DFT results

At the r2SCAN meta-GGA level, the Cu-N pair (Cu on Ru's site and interstitial N) in RuAl in Pm-3m (CsCl type structure, 108-site supercell, 2.18 Å apart, sharing 2 host neighbours, N beside 2 Al and 3 Ru) shows a change in the relaxation volume on pairing of 0.5 Å³, a largest displacement of a host atom of 0.33 Å, a Bader charge of Cu of -0.40 e, a shortest Cu-Al distance of 2.62 Å, a displacement of Cu off the lattice site of 0.04 Å and a Bader charge of N of -1.72 e.